Relaxed structures from a DFT study of a regular As-As bond near the interface of Al2O3 on As-terminated GaAs(001)

They can include metastable forms and reference structures, such as a clean host or a free molecule. Learned potentials proposed many of the starting structures, and made any amorphous part.

A periodic cell (Al56As56Ga48H4O78, charge -1, net moment 1 μB), relaxed in r2SCAN:
242
Lattice="11.3358 0 0 0 11.3358 0 -0.0883 -0.3394 31.3893" pbc="T T T"
As 9.628 3.473 0.053
As 3.638 3.535 0.266
As 1.125 6.538 0.272
As 7.534 7.302 0.315
As 0.873 0.403 0.381
H 0.057 5.481 0.507
As 10.322 10.025 0.551
As 4.853 10.15 0.739
As 6.562 0.588 0.922
Ga 8.573 5.279 1.411
Ga 11.162 2.52 1.633
Ga 2.704 5.273 1.7
Ga 5.376 2.679 1.761
Ga 0.036 8.068 1.82
Ga 5.895 8.175 1.885
Ga 2.754 11.018 1.893
Ga 8.575 10.938 2.084
As 7.072 3.968 3.014
As 4.236 6.736 3.059
As 9.841 6.676 3.129
As 1.318 3.849 3.162
As 4.124 1.163 3.291
As 9.937 1.158 3.302
As 1.441 9.483 3.259
As 7.146 9.534 3.457
Ga 5.65 5.324 4.514
Ga 8.412 2.567 4.593
Ga 11.272 5.292 4.574
Ga 2.869 8.068 4.632
Ga 0.003 10.969 4.649
Ga 2.712 2.541 4.698
Ga 8.55 8.039 4.731
Ga 5.607 11.033 4.675
As 7.054 1.112 6.04
As 4.228 3.945 6.012
As 9.856 3.921 6.042
As 1.397 6.678 6.014
As 4.219 9.554 6.048
As 1.373 1.053 6.093
As 7.03 6.677 6.058
As 9.946 9.536 6.068
Ga 8.487 10.98 7.442
Ga 5.622 2.515 7.453
Ga 11.266 2.478 7.473
Ga 2.811 5.314 7.478
Ga 8.455 5.298 7.497
Ga 0.025 8.116 7.47
Ga 5.647 8.147 7.468
Ga 2.809 10.969 7.492
As 9.876 1.05 8.892
As 4.233 1.075 8.87
As 1.379 3.884 8.876
As 7.04 3.886 8.899
As 4.22 6.745 8.888
As 9.903 6.724 8.871
As 1.411 9.534 8.897
As 7.075 9.566 8.866
Ga 2.8 2.471 10.307
Ga 8.447 2.458 10.319
Ga 5.638 5.329 10.307
Ga 11.294 5.297 10.313
Ga 8.494 8.141 10.298
Ga -0.026 10.946 10.298
Ga 5.67 11.005 10.291
Ga 2.825 8.148 10.35
As 1.401 1.015 11.695
As 4.226 3.911 11.701
As 9.849 3.885 11.716
As 1.38 6.71 11.724
As 7.087 6.716 11.717
As 9.888 9.548 11.726
As 4.272 9.596 11.708
As 7.056 1.06 11.763
Ga 11.259 2.406 13.067
Ga 2.797 5.291 13.149
Ga 5.71 8.188 13.11
Ga 5.634 2.526 13.162
Ga 8.445 5.283 13.209
Ga -0.036 8.121 13.156
Ga 2.867 11 13.166
Ga 8.492 10.963 13.18
As 1.357 3.773 14.443
As 4.275 6.78 14.476
As 1.418 9.551 14.492
As 9.893 1.052 14.572
As 4.233 1.165 14.586
As 9.878 6.693 14.596
As 7.092 9.545 14.614
As 7.014 3.886 14.684
Ga 11.215 5.067 15.89
Ga 2.878 8.182 15.939
Ga 5.464 5.318 16.034
Ga 0.079 11.033 15.964
Ga 5.665 11.035 15.95
Ga 2.704 2.502 16.089
Ga 8.529 2.463 16.082
Ga 8.552 8.185 16.097
As 1.89 6.104 17.005
As 10.45 9.201 17.167
As 3.844 10.038 17.159
As 1.489 0.911 17.519
As 7.095 0.974 17.523
As 10.101 3.639 17.497
As 3.67 4.38 17.453
As 7.022 6.718 17.504
H 6.037 2.053 17.763
H 1.401 6.353 18.421
Al 8.677 5.257 18.579
Al 10.071 9.817 19.395
Al 4.271 10.243 19.466
O 9.708 6.151 19.697
Al 6.4 7.427 19.733
O 8.45 10.165 20.049
O 5.321 0.305 20.058
O 8.169 4.362 20.145
O 10.934 8.323 20.102
O 5.108 8.758 20.127
O 2.596 10.354 20.146
Al 7.286 0.139 20.217
O 2.262 7.534 20.246
Al 1.462 0.624 20.294
O 2.729 2.043 20.253
O 5.468 3.255 20.406
Al 1.227 9.116 20.397
O 0.062 10.675 20.397
O 8.25 1.623 20.546
Al 4.437 1.794 20.549
O 5.142 6.265 20.455
O 0.245 2.01 20.61
O 0.341 4.672 20.614
Al 3.962 7.561 20.731
Al 7.234 3.084 20.798
O 2.825 4.732 20.804
Al 1.526 5.964 20.762
O 7.753 7.779 20.806
Al 1.526 3.308 20.918
Al 9.871 4.782 20.906
Al 9.596 7.44 20.953
Al 4.578 4.706 21.108
Al 9.977 1.687 21.269
Al 7.869 9.256 21.87
O 9.68 3.294 22.058
O 7.215 10.934 22.078
O 1.755 0.649 22.236
O 9.724 6.064 22.18
O 9.592 8.94 22.191
O 1.108 9.121 22.183
O 4.398 1.686 22.325
Al 10.947 10.155 22.358
O 10.138 0.431 22.488
O 1.306 6.408 22.498
O 3.773 7.704 22.47
O 6.996 2.921 22.58
O 4.83 4.526 22.834
O 1.475 3.472 22.871
Al 3.368 0.391 22.979
Al 2.075 7.94 23.014
O 4.107 10.241 22.999
O 6.684 8.551 23.183
Al 4.939 8.818 23.269
Al 5.43 2.613 23.422
Al 8.554 3.08 23.401
Al 1.33 1.817 23.525
Al 7.509 0.242 23.716
Al 1.303 5.084 23.673
Al 9.529 5.944 23.898
O 8.627 1.568 24.218
O 11.204 10.36 24.179
O 6.011 0.944 24.349
O 8.487 4.519 24.369
Al 10.041 0.432 24.501
O 2.722 1.141 24.469
O 8.744 7.397 24.466
O -0.041 1.828 24.583
Al 4.593 5.065 24.565
O 11.097 5.381 24.641
O 2.752 5.617 24.572
O 8.646 10.439 24.552
O 2.051 8.482 24.683
Al 6.736 7.679 24.823
O 4.952 3.33 24.935
O 4.928 8.248 24.946
O 6.28 5.943 25.014
Al 9.112 8.911 25.32
Al 0.775 9.54 25.384
Al 7.496 4.904 25.832
Al 3.484 9.014 25.799
Al 5.612 0.375 25.982
O 4.246 10.607 25.956
Al 2.851 0.56 26.157
O 7.572 8.539 26.263
O 10.723 8.769 26.279
Al -0.015 2.007 26.355
Al 2.726 6.049 26.356
O 1.903 10.367 26.389
O 10.306 0.543 26.495
O 4.14 5.05 26.472
Al 10.824 5.128 26.465
O 8.994 5.627 26.61
Al 4.727 3.399 26.711
O 4.459 1.531 26.823
O 1.704 1.886 26.809
O 6.983 0.074 26.927
O 10.625 3.478 26.961
O 6.552 3.846 26.956
O 1.132 5.63 26.958
O 3.167 7.693 26.964
Al 7.715 8.414 27.987
Al 11.118 8.701 28.093
Al 10.334 0.34 28.262
O 3.763 3.166 28.414
Al 8.837 5.664 28.389
O 7.424 6.748 28.49
Al 6.941 0.148 28.642
Al 1.716 2.369 28.557
O 9.411 8.614 28.614
Al 4.442 1.408 28.731
O 11.207 1.786 28.747
Al 6.811 3.581 28.728
O 10.55 5.521 28.686
O 1.039 7.635 28.677
O 0.193 10.358 28.656
Al 2.962 7.719 28.755
O 8.482 4.029 28.878
Al 1.047 5.753 28.896
O 5.139 -0.228 28.994
O 6.236 1.94 28.986
O 8.808 0.031 29.103
O 2.659 0.903 29.061
Al 10.549 3.549 29.079
O 1.073 3.91 29.142
O 2.911 5.912 29.076
O 7.115 9.549 29.222
O 4.846 7.803 29.287
O 5.662 4.872 29.389
O 2.942 9.441 29.371
Al 1.749 10.758 29.549
Al 3.904 4.499 29.626
Al 6.107 6.58 29.739
Al 4.756 9.559 29.737
Al 8.81 9.748 29.948
H 6.853 0.411 30.855

A periodic cell (Al56As56Ga48H4O78, charge -1, net moment 1 μB), relaxed in r2SCAN:
242
Lattice="11.3358 0 0 0 11.3358 0 -0.0883 -0.3394 31.3893" pbc="T T T"
As 9.626 3.473 0.058
As 3.64 3.54 0.265
As 1.13 6.544 0.275
As 7.53 7.299 0.316
As 0.873 0.401 0.382
H 0.062 5.486 0.501
As 10.319 10.023 0.551
As 4.851 10.15 0.737
As 6.559 0.588 0.924
Ga 8.57 5.278 1.415
Ga 11.161 2.518 1.636
Ga 2.703 5.273 1.702
Ga 5.374 2.679 1.765
Ga 0.035 8.067 1.826
Ga 5.892 8.173 1.883
Ga 2.752 11.015 1.897
Ga 8.574 10.938 2.084
As 7.07 3.965 3.023
As 4.235 6.735 3.063
As 9.838 6.675 3.137
As 1.317 3.848 3.165
As 4.122 1.161 3.297
As 9.935 1.157 3.305
As 1.438 9.483 3.267
As 7.144 9.532 3.456
Ga 5.647 5.323 4.521
Ga 8.41 2.563 4.6
Ga 11.271 5.288 4.58
Ga 2.867 8.064 4.638
Ga 2.708 2.539 4.703
Ga 8.544 8.04 4.736
Ga -0.002 10.97 4.656
Ga 5.608 11.028 4.681
As 7.052 1.106 6.048
As 4.224 3.943 6.019
As 1.397 6.672 6.021
As 1.369 1.052 6.102
As 9.857 3.916 6.05
As 7.027 6.675 6.066
As 4.222 9.545 6.056
As 9.935 9.54 6.076
Ga 5.619 2.51 7.457
Ga 11.263 2.474 7.489
Ga 2.809 5.308 7.492
Ga 8.454 5.294 7.501
Ga 0.019 8.116 7.465
Ga 5.645 8.138 7.487
Ga 2.81 10.964 7.491
Ga 8.478 10.979 7.463
As 9.871 1.049 8.915
As 4.232 1.067 8.872
As 1.378 3.879 8.896
As 7.039 3.88 8.902
As 4.222 6.731 8.912
As 9.9 6.727 8.867
As 1.408 9.529 8.89
As 7.068 9.56 8.893
Ga 2.805 2.452 10.318
Ga 8.437 2.465 10.34
Ga 5.646 5.306 10.33
Ga 11.291 5.311 10.312
Ga 8.498 8.13 10.314
Ga -0.019 10.934 10.301
Ga 5.651 11.001 10.313
Ga 2.81 8.144 10.351
As 1.398 1.003 11.708
As 4.236 3.873 11.723
As 9.839 3.922 11.72
As 1.381 6.707 11.74
As 7.086 6.71 11.735
As 9.912 9.529 11.736
As 4.229 9.595 11.724
As 7.051 1.049 11.777
Ga 11.255 2.433 13.032
Ga 2.809 5.277 13.141
Ga 5.684 8.185 13.096
Ga 5.629 2.483 13.211
Ga -0.029 8.106 13.195
Ga 2.827 10.979 13.216
Ga 8.51 10.951 13.167
Ga 8.448 5.3 13.257
As 1.371 3.763 14.428
As 9.918 1.072 14.517
As 4.267 6.758 14.469
As 1.401 9.517 14.6
As 7.094 9.526 14.554
As 4.212 1.102 14.652
As 7.024 3.868 14.702
As 9.912 6.7 14.676
Ga 11.252 5.023 15.915
Ga 5.486 5.313 16.034
Ga 2.919 8.156 15.979
Ga 0.056 11.042 15.974
Ga 5.7 10.987 15.97
Ga 8.533 2.411 16.085
Ga 2.711 2.503 16.09
Ga 8.513 8.183 16.11
As 1.929 6.054 17.028
As 9.536 10.102 17.139
As 4.542 9.347 17.284
As 1.385 1.007 17.529
As 7.058 0.995 17.547
As 10.145 3.563 17.494
As 3.712 4.344 17.458
As 7.067 6.654 17.515
H 5.946 2.071 17.703
H 1.434 6.27 18.452
Al 8.719 5.2 18.573
Al 10.033 9.853 19.4
Al 4.261 10.241 19.456
O 9.747 6.122 19.674
Al 6.382 7.462 19.711
O 10.917 8.347 19.951
O 5.292 0.311 20.057
O 8.197 4.344 20.145
O 8.409 10.154 20.119
O 2.562 10.358 20.071
Al 7.255 0.147 20.231
O 2.721 2.038 20.249
O 2.259 7.536 20.239
Al 1.449 0.625 20.303
O 5.122 8.799 20.264
O 5.474 3.263 20.41
O 5.128 6.277 20.426
Al 1.209 9.114 20.362
O 0.041 10.681 20.404
Al 4.432 1.808 20.545
O 8.248 1.618 20.562
O 0.241 2.008 20.626
O 0.354 4.662 20.617
Al 3.959 7.569 20.742
Al 7.238 3.084 20.801
O 2.836 4.722 20.8
Al 1.543 5.952 20.751
O 7.762 7.761 20.772
Al 1.531 3.302 20.925
Al 9.888 4.774 20.913
Al 9.599 7.438 20.895
Al 4.589 4.72 21.102
Al 9.97 1.685 21.28
Al 7.874 9.264 21.826
O 9.688 3.293 22.073
O 9.613 8.926 22.136
O 1.089 9.099 22.145
O 7.189 10.94 22.097
O 1.762 0.636 22.233
O 9.733 6.075 22.157
O 4.396 1.696 22.323
Al 10.944 10.154 22.349
O 10.131 0.426 22.494
O 1.308 6.4 22.486
O 3.762 7.684 22.479
O 6.999 2.93 22.584
O 4.838 4.543 22.829
O 1.483 3.465 22.871
Al 3.379 0.394 22.98
Al 2.066 7.938 23.003
O 4.086 10.23 22.992
O 6.694 8.541 23.157
Al 4.948 8.816 23.231
Al 5.432 2.619 23.421
Al 8.556 3.083 23.41
Al 1.333 1.81 23.522
Al 7.503 0.241 23.723
Al 1.308 5.081 23.664
Al 9.534 5.954 23.875
O 8.624 1.568 24.224
O 11.202 10.349 24.168
O 6.005 0.95 24.353
O 8.493 4.531 24.365
Al 10.04 0.427 24.496
O 2.725 1.141 24.467
O 8.755 7.403 24.454
O 8.649 10.436 24.549
O -0.039 1.82 24.578
Al 4.595 5.075 24.56
O 11.098 5.382 24.623
O 2.75 5.616 24.57
O 2.046 8.487 24.669
Al 6.738 7.686 24.803
O 4.944 3.338 24.929
O 4.937 8.259 24.921
O 6.284 5.951 25.011
Al 9.115 8.91 25.32
Al 0.774 9.54 25.38
Al 7.501 4.916 25.829
Al 3.493 9.01 25.775
Al 5.607 0.375 25.983
O 4.241 10.607 25.955
Al 2.847 0.56 26.156
Al -0.016 2.007 26.35
O 7.573 8.535 26.256
O 10.724 8.771 26.278
Al 10.823 5.126 26.441
Al 2.722 6.048 26.353
O 1.893 10.375 26.384
O 10.306 0.542 26.492
O 4.14 5.056 26.471
O 9.003 5.634 26.611
Al 4.726 3.404 26.705
O 4.457 1.533 26.82
O 1.702 1.888 26.805
O 6.98 0.069 26.924
O 10.627 3.482 26.949
O 6.554 3.851 26.948
O 3.167 7.696 26.949
O 1.123 5.635 26.952
Al 7.715 8.414 27.981
Al 11.118 8.705 28.09
Al 10.333 0.344 28.26
O 3.762 3.168 28.41
Al 8.842 5.665 28.391
O 7.428 6.748 28.489
Al 6.94 0.149 28.639
Al 1.715 2.372 28.552
O 9.41 8.617 28.61
Al 4.441 1.411 28.728
O 11.203 1.792 28.744
Al 6.812 3.584 28.72
O 10.549 5.518 28.711
O 1.039 7.638 28.671
Al 2.962 7.723 28.742
O 0.191 10.361 28.656
O 8.482 4.028 28.873
Al 1.044 5.755 28.891
O 5.139 -0.225 28.995
O 6.236 1.942 28.979
O 8.806 0.034 29.101
O 2.657 0.906 29.058
Al 10.549 3.556 29.087
O 1.075 3.913 29.14
O 2.909 5.915 29.065
O 7.115 9.548 29.219
O 4.846 7.804 29.28
O 5.661 4.873 29.382
O 2.941 9.442 29.365
Al 1.748 10.76 29.547
Al 3.902 4.503 29.62
Al 6.107 6.58 29.734
Al 4.754 9.56 29.733
Al 8.809 9.75 29.943
H 6.851 0.416 30.856

A periodic cell (Al56As56Ga48H4O78), relaxed in HSE06:
242
Lattice="11.3358 0 0 0 11.3358 0 -0.0883 -0.3394 31.3893" pbc="T T T"
As 9.627 3.476 0.03
As 3.625 3.522 0.262
As 1.105 6.51 0.253
As 7.557 7.34 0.301
As 0.866 0.406 0.377
H 0.042 5.459 0.526
As 10.336 10.041 0.551
As 4.864 10.165 0.741
As 6.563 0.589 0.916
Ga 8.586 5.3 1.381
Ga 11.168 2.541 1.617
Ga 5.386 2.69 1.745
Ga 2.711 5.282 1.682
Ga 0.042 8.074 1.792
Ga 5.905 8.184 1.874
Ga 2.759 11.029 1.881
Ga 8.581 10.95 2.077
As 7.082 3.986 2.989
As 4.242 6.748 3.041
As 1.325 3.862 3.149
As 9.846 6.689 3.109
As 1.444 9.49 3.237
As 4.132 1.176 3.274
As 9.947 1.175 3.287
As 7.149 9.548 3.448
Ga 5.658 5.336 4.49
Ga 8.416 2.586 4.57
Ga 11.276 5.307 4.555
Ga 2.875 8.082 4.613
Ga 0.011 10.979 4.625
Ga 2.719 2.552 4.68
Ga 8.557 8.051 4.713
Ga 5.609 11.05 4.657
As 7.058 1.131 6.021
As 9.86 3.937 6.027
As 4.235 3.961 5.993
As 1.4 6.695 5.996
As 7.035 6.689 6.041
As 4.22 9.572 6.033
As 1.38 1.063 6.076
As 9.951 9.551 6.051
Ga 5.629 2.535 7.433
Ga 11.273 2.491 7.445
Ga 5.651 8.165 7.442
Ga 8.491 10.999 7.413
Ga 2.816 5.331 7.452
Ga 8.46 5.314 7.481
Ga 0.03 8.132 7.451
Ga 2.813 10.985 7.481
As 7.08 9.585 8.843
As 4.241 1.098 8.86
As 9.881 1.066 8.868
As 1.383 3.901 8.852
As 7.044 3.906 8.892
As 9.907 6.742 8.86
As 4.224 6.765 8.866
As 1.409 9.55 8.889
Ga 2.808 2.502 10.284
Ga 8.463 2.476 10.293
Ga 11.3 5.306 10.287
Ga 5.642 5.36 10.286
Ga 2.829 8.16 10.327
Ga 8.49 8.161 10.275
Ga 5.685 11.028 10.265
Ga 11.299 10.962 10.278
As 1.396 1.044 11.663
As 7.086 1.072 11.747
As 4.23 3.95 11.692
As 9.852 3.907 11.706
As 1.39 6.712 11.706
As 7.088 6.743 11.712
As 4.286 9.611 11.68
As 9.869 9.569 11.723
Ga 11.261 2.425 13.044
Ga 5.687 2.576 13.1
Ga 11.27 8.099 13.103
Ga 5.718 8.221 13.1
Ga 2.87 11.024 13.092
Ga 2.806 5.321 13.158
Ga 8.447 5.306 13.193
Ga 8.488 10.979 13.206
As 1.349 3.79 14.44
As 1.399 9.563 14.391
As 4.246 1.216 14.481
As 4.282 6.84 14.493
As 9.911 1.081 14.586
As 9.868 6.716 14.596
As 7.022 3.912 14.679
As 7.056 9.576 14.664
Ga 11.202 5.083 15.882
Ga 2.785 8.22 15.88
Ga 0.103 10.997 15.893
Ga 5.627 11.16 15.913
Ga 2.781 2.524 15.999
Ga 5.47 5.345 16.025
Ga 8.525 2.483 16.089
Ga 8.565 8.214 16.116
As 1.891 6.123 16.977
As 10.505 9.201 17.171
As 3.674 10.222 17.15
As 1.851 0.626 17.397
As 3.657 4.406 17.426
As 7.068 1.009 17.536
As 10.133 3.626 17.5
As 7.051 6.7 17.51
H 6.04 2.112 17.791
H 1.435 6.412 18.387
Al 8.699 5.228 18.602
Al 10.07 9.814 19.402
Al 4.235 10.265 19.498
O 9.708 6.132 19.726
Al 6.385 7.403 19.732
O 5.05 8.728 20.013
O 8.451 10.165 20.023
O 5.316 0.291 20.081
O 10.899 8.317 20.105
O 8.182 4.335 20.153
O 2.578 10.316 20.189
Al 7.296 0.12 20.259
O 2.725 1.996 20.273
O 2.23 7.492 20.26
Al 1.479 0.575 20.414
O 5.47 3.247 20.425
Al 1.192 9.079 20.422
O 0.071 10.655 20.408
O 5.123 6.26 20.472
O 8.254 1.606 20.56
Al 4.44 1.788 20.58
O 0.256 1.968 20.61
O 0.344 4.642 20.637
Al 3.936 7.554 20.723
Al 7.241 3.068 20.814
O 2.829 4.692 20.827
Al 1.533 5.92 20.813
O 7.723 7.78 20.812
Al 9.873 4.768 20.938
Al 1.525 3.274 20.951
Al 9.574 7.427 20.969
Al 4.582 4.696 21.14
Al 9.983 1.664 21.288
Al 7.848 9.22 21.917
O 9.685 3.27 22.068
O 7.226 10.907 22.091
O 9.714 6.051 22.204
O 9.571 8.917 22.199
O 1.076 9.082 22.2
O 1.773 0.632 22.286
O 4.4 1.691 22.348
Al 10.922 10.121 22.391
O 10.148 0.407 22.498
O 1.313 6.378 22.531
O 3.762 7.721 22.458
O 7.004 2.905 22.589
O 1.466 3.448 22.899
O 4.841 4.515 22.857
Al 3.398 0.391 23.025
Al 2.068 7.919 23.032
O 4.138 10.245 22.971
O 6.665 8.531 23.202
Al 4.923 8.811 23.298
Al 5.443 2.614 23.439
Al 8.56 3.063 23.415
Al 1.338 1.801 23.573
Al 7.517 0.228 23.732
Al 1.299 5.061 23.715
Al 9.523 5.928 23.929
O 8.637 1.548 24.221
O 11.193 10.333 24.199
O 6.018 0.93 24.355
O 8.476 4.502 24.375
Al 10.044 0.412 24.536
O 2.736 1.135 24.498
O 8.74 7.389 24.477
O -0.036 1.799 24.619
Al 4.596 5.049 24.593
O 2.756 5.598 24.592
O 8.647 10.421 24.561
O 11.09 5.363 24.668
O 2.052 8.477 24.69
Al 6.728 7.667 24.847
O 4.967 3.318 24.952
O 6.276 5.934 25.028
O 4.917 8.241 24.964
Al 9.111 8.895 25.34
Al 0.773 9.522 25.404
Al 7.487 4.888 25.841
Al 3.471 9.012 25.823
Al 5.612 0.369 25.992
O 4.248 10.602 25.952
Al 2.858 0.547 26.183
O 7.571 8.528 26.274
O 10.722 8.754 26.295
Al -0.017 1.98 26.398
Al 2.733 6.033 26.379
O 1.919 10.342 26.393
O 10.302 0.516 26.509
O 4.145 5.033 26.479
Al 10.821 5.116 26.507
O 8.982 5.607 26.606
Al 4.734 3.385 26.728
O 4.459 1.518 26.833
O 1.708 1.864 26.822
O 6.981 0.066 26.931
O 10.62 3.459 26.979
O 6.549 3.836 26.969
O 1.142 5.61 26.964
O 3.166 7.681 26.974
Al 7.717 8.402 27.998
Al 11.115 8.684 28.112
Al 10.331 0.312 28.277
O 3.771 3.154 28.418
Al 8.827 5.648 28.383
O 7.423 6.737 28.49
Al 6.94 0.133 28.643
Al 1.725 2.354 28.566
O 10.55 5.511 28.637
O 9.409 8.603 28.626
Al 4.449 1.397 28.741
O 11.212 1.764 28.729
Al 6.805 3.573 28.741
O 1.04 7.62 28.684
O 0.197 10.339 28.663
Al 2.96 7.708 28.765
O 8.471 4.025 28.885
Al 1.051 5.738 28.899
O 5.141 -0.24 28.996
O 6.235 1.929 28.991
O 8.803 0.012 29.111
O 2.666 0.891 29.067
Al 10.555 3.532 29.059
O 1.071 3.893 29.137
O 2.913 5.899 29.076
O 7.112 9.539 29.222
O 4.84 7.794 29.298
O 5.663 4.867 29.406
O 2.94 9.428 29.381
Al 3.906 4.489 29.63
Al 1.751 10.748 29.556
Al 6.108 6.577 29.744
Al 4.753 9.55 29.742
Al 8.799 9.731 29.961
H 6.85 0.416 30.849

A periodic cell (Al56As56Ga48H4O78, charge -1, net moment 1 μB), relaxed in HSE06:
242
Lattice="11.3358 0 0 0 11.3358 0 -0.0883 -0.3394 31.3893" pbc="T T T"
As 9.627 3.475 0.027
As 3.63 3.533 0.253
As 1.111 6.519 0.251
As 7.546 7.326 0.303
As 0.864 0.398 0.374
H 0.046 5.464 0.506
As 10.33 10.034 0.544
As 4.856 10.155 0.737
As 6.554 0.582 0.917
Ga 8.579 5.287 1.388
Ga 11.162 2.535 1.618
Ga 5.375 2.684 1.749
Ga 2.705 5.278 1.684
Ga 0.037 8.065 1.798
Ga 5.897 8.173 1.875
Ga 2.751 11.018 1.886
Ga 8.574 10.941 2.075
As 7.076 3.973 2.998
As 4.236 6.738 3.048
As 9.839 6.68 3.117
As 1.322 3.853 3.151
As 1.435 9.481 3.248
As 4.124 1.166 3.279
As 9.94 1.165 3.287
As 7.143 9.537 3.447
Ga 5.65 5.324 4.504
Ga 8.411 2.57 4.583
Ga 11.272 5.294 4.565
Ga 2.868 8.069 4.626
Ga -0.001 10.972 4.639
Ga 2.711 2.541 4.692
Ga 8.548 8.042 4.724
Ga 5.605 11.036 4.668
As 7.053 1.114 6.035
As 4.227 3.947 6.006
As 9.856 3.922 6.036
As 1.397 6.678 6.01
As 4.218 9.555 6.044
As 1.37 1.054 6.089
As 7.027 6.679 6.053
As 9.936 9.546 6.064
Ga 5.62 2.516 7.45
Ga 11.262 2.478 7.474
Ga 2.81 5.312 7.481
Ga 8.454 5.299 7.493
Ga 0.02 8.122 7.458
Ga 5.644 8.147 7.47
Ga 2.807 10.969 7.49
Ga 8.479 10.986 7.452
As 4.232 1.074 8.87
As 9.873 1.056 8.905
As 1.378 3.88 8.883
As 7.039 3.886 8.899
As 4.22 6.744 8.896
As 9.901 6.732 8.862
As 1.402 9.535 8.892
As 7.066 9.566 8.879
Ga 2.801 2.461 10.317
Ga 8.443 2.469 10.335
Ga 5.643 5.325 10.315
Ga 11.292 5.309 10.305
Ga 2.81 8.146 10.348
Ga 8.494 8.139 10.304
Ga -0.028 10.943 10.307
Ga 5.655 11.005 10.309
As 1.398 1.008 11.711
As 4.225 3.907 11.71
As 9.84 3.927 11.722
As 1.376 6.707 11.735
As 7.09 6.715 11.731
As 9.884 9.545 11.739
As 4.228 9.601 11.72
As 7.056 1.056 11.773
Ga 11.251 2.434 13.039
Ga 5.687 8.192 13.087
Ga 5.634 2.52 13.169
Ga 2.796 5.286 13.161
Ga 11.288 8.111 13.169
Ga 2.832 10.986 13.223
Ga 8.493 10.965 13.204
Ga 8.449 5.307 13.263
As 1.368 3.755 14.449
As 9.935 1.067 14.546
As 4.295 6.758 14.478
As 4.248 1.141 14.602
As 1.401 9.48 14.568
As 7.074 9.509 14.592
As 7.035 3.859 14.7
As 9.916 6.708 14.678
Ga 11.239 5.022 15.924
Ga 5.49 5.286 16.029
Ga 2.931 8.132 15.977
Ga 0.093 11.008 15.978
Ga 5.689 11.004 15.969
Ga 8.539 2.41 16.107
Ga 2.725 2.474 16.087
Ga 8.536 8.191 16.128
As 1.945 6.038 17.018
As 3.793 10.076 17.147
As 9.525 10.137 17.144
As 1.475 0.919 17.538
As 10.111 3.6 17.525
As 3.709 4.338 17.451
As 7.027 6.691 17.512
As 7.051 0.992 17.562
H 5.939 2.064 17.729
H 1.478 6.299 18.437
Al 8.683 5.228 18.584
Al 10.034 9.848 19.405
Al 4.251 10.235 19.457
O 9.727 6.13 19.689
Al 6.39 7.411 19.733
O 10.909 8.344 19.957
O 5.295 0.287 20.075
O 5.088 8.739 20.097
O 8.409 10.145 20.125
O 2.57 10.327 20.139
Al 7.264 0.145 20.227
O 8.177 4.355 20.157
O 2.24 7.508 20.249
Al 1.458 0.609 20.311
O 2.725 2.025 20.266
O 5.474 3.244 20.421
Al 1.201 9.102 20.384
O 0.044 10.669 20.417
O 5.127 6.255 20.457
O 8.254 1.614 20.562
Al 4.435 1.788 20.558
O 0.246 1.995 20.63
O 0.352 4.655 20.626
Al 3.947 7.552 20.718
Al 7.242 3.076 20.806
O 2.834 4.704 20.815
Al 1.544 5.931 20.784
O 7.751 7.759 20.792
Al 1.527 3.286 20.936
Al 9.88 4.775 20.91
Al 9.594 7.439 20.913
Al 4.585 4.694 21.119
Al 9.975 1.68 21.282
Al 7.878 9.268 21.832
O 9.681 3.289 22.063
O 9.609 8.923 22.142
O 7.197 10.937 22.099
O 1.76 0.632 22.246
O 9.74 6.071 22.167
O 1.071 9.077 22.16
O 4.399 1.684 22.333
Al 10.941 10.15 22.35
O 10.135 0.424 22.498
O 1.322 6.388 22.508
O 3.771 7.711 22.453
O 7 2.917 22.585
O 4.837 4.518 22.841
O 1.475 3.458 22.884
Al 3.376 0.389 22.987
Al 2.076 7.932 23
O 4.095 10.232 23.007
O 6.687 8.545 23.163
Al 4.945 8.818 23.256
Al 5.436 2.611 23.424
Al 8.556 3.076 23.404
Al 1.333 1.802 23.531
Al 7.513 0.241 23.722
Al 1.308 5.07 23.685
Al 9.537 5.943 23.886
O 8.633 1.565 24.222
O 11.201 10.343 24.169
O 6.018 0.943 24.355
O 8.488 4.522 24.358
Al 10.045 0.423 24.497
O 2.725 1.138 24.471
O 8.756 7.397 24.454
O 8.655 10.436 24.55
O -0.034 1.81 24.591
Al 4.6 5.057 24.569
O 11.098 5.372 24.641
O 2.759 5.601 24.576
O 2.054 8.48 24.665
Al 6.744 7.681 24.804
O 4.965 3.327 24.937
O 4.937 8.254 24.933
O 6.284 5.947 25.007
Al 9.121 8.907 25.312
Al 0.779 9.531 25.371
Al 7.497 4.907 25.82
Al 3.487 9.014 25.78
Al 5.61 0.373 25.981
O 4.246 10.607 25.956
Al 2.853 0.55 26.154
O 7.584 8.531 26.251
O 10.731 8.766 26.271
Al -0.011 1.992 26.361
Al 2.734 6.042 26.355
O 1.91 10.354 26.37
O 10.31 0.535 26.497
O 4.148 5.045 26.466
Al 10.827 5.12 26.469
O 8.995 5.615 26.598
Al 4.737 3.396 26.709
O 4.46 1.527 26.819
O 1.708 1.869 26.81
O 6.977 0.065 26.923
O 1.14 5.624 26.947
O 3.172 7.691 26.947
O 10.636 3.468 26.963
O 6.557 3.851 26.95
Al 7.728 8.413 27.974
Al 11.126 8.701 28.083
Al 10.339 0.333 28.261
O 3.779 3.164 28.405
Al 8.837 5.654 28.373
O 7.436 6.75 28.482
Al 6.943 0.141 28.633
Al 1.72 2.359 28.552
O 9.421 8.616 28.604
Al 4.451 1.407 28.722
O 11.215 1.779 28.739
Al 6.809 3.584 28.72
O 10.555 5.513 28.651
O 1.044 7.632 28.663
Al 2.965 7.719 28.737
O 0.2 10.354 28.651
O 8.476 4.032 28.875
Al 1.054 5.749 28.878
O 5.145 -0.228 28.998
O 6.24 1.939 28.975
O 8.811 0.028 29.097
O 2.668 0.902 29.061
Al 10.565 3.547 29.057
O 1.083 3.905 29.126
O 2.916 5.913 29.06
O 7.127 9.546 29.207
O 4.846 7.806 29.281
O 5.666 4.878 29.387
O 2.942 9.438 29.364
Al 1.753 10.758 29.545
Al 3.909 4.5 29.613
Al 6.115 6.588 29.728
Al 4.75 9.558 29.733
Al 8.814 9.745 29.936
H 6.843 0.412 30.851
